Simulation summary

According to r²SCAN+rVV10, P4/mbm Hf3Ge2 (110) on Fm-3m LiI (110) (remark: this method failed a lab check: work of separation) has a separation work of 1.11 J m⁻².
According to r²SCAN+rVV10, P-6m2 NbN (10-12) on P-43m Cu3TaTe4 (100) (remark: this method failed a lab check: work of separation) has a separation work of 1.97 J m⁻².
According to r²SCAN+rVV10, Fd-3m HfMo2(100) on I4/mmm Mn2Au(001) has a separation work of 3.78 J m⁻², a smallest cross-interface atomic separation of 2.45 angstrom and a Φ(HfMo2) − Φ(Mn2Au) of -0.141 eV.
According to r²SCAN+rVV10, I4/mmm Na2HgO2(110) on F-43m InP(110) has a separation work of 0.563 J m⁻², a smallest cross-interface atomic separation of 2.20 angstrom and an interface dipole Δ of -2.32 eV.
According to r²SCAN+rVV10, I-42d AgGaSe2 (101) on I-42d CuInSe2 (101) has a separation work of 1.09 J m⁻², a smallest cross-interface atomic separation of 2.41 angstrom and an interface dipole Δ of 0.0960 eV.
According to r²SCAN+rVV10, P6/mmm SrPd5(10-10) on I-4 ZnAl2Se4(100) (remark: this method failed a lab check: work of separation) has a separation work of 1.63 J m⁻².
According to r²SCAN+rVV10, Pnma Ir3Si4(100) on P-3m1 Zr5Te6(10-10) has a separation work of 1.93 J m⁻², a smallest cross-interface atomic separation of 2.47 angstrom and a Φ(Ir3Si4) − Φ(Zr5Te6) of 0.539 eV.
According to r²SCAN+rVV10, P4/mmm CoPt (001) on P-4m2 AlInP2 (100) [zincblende (110)], fit 2 (remark: this method failed a lab check: work of separation) has a separation work of 2.61 J m⁻².